Calculated properties

## gallium mononitride, (Cd_Ga–Sn_Ga) defect complex, charge +1, spin 1/2, about Cs symmetry, nucleus: Ga with 4 N at 1.94 to 1.95 Å, 4.35 Å from the atom with the most spin, mean of 2 alike
PBEsol on HSE06 geometries results
remark: the isotropic part lacks core polarization
Fermi contact term for ⁶⁹Ga: -11.0 MHz
b(⁶⁹Ga) (axial hf term, A∥ = a + 2b): 0.81 MHz